Calculated properties

crystal, symmetry, system, theory, remark, result
NbPt₂Co, P4/mmm, -, HSE06, -, density of states within about 0.2 eV of the Fermi energy 0.266 states/eV per atom; mean Fermi velocity ⟨v_F⟩ 3.906 10⁵ m/s
CaSnCl₄, C2/m, in the CaSnBr₄ lattice, HSE06, -, computed bandgap 3.93 eV
MgMnCoPt, P-43m, -, HSE06, -, density of states within about 0.4 eV of the Fermi energy 0.406 states/eV per atom; spin polarisation near the Fermi level -39.48 %; highest spin magnetic moment among all atomic sites 3.919 μB
Ti2Pt2In, P4/mbm, -, LDA, doubtful, refractive index at 589 nm 3.374
Fe₂BiSbO₈, Immm, -, r2SCAN, -, highest spin magnetic moment among all atomic sites 4.046 μB
C34H24Te2, C2/c, -, rVV10, -, formation energy 0.00 eV/atom
TaWIrRh₅, Amm2, -, SG4, -, computed bandgap 0.00 eV
Sr₂TeSeV₄O₁₆, C2/m, -, HSE06, -, computed bandgap 2.43 eV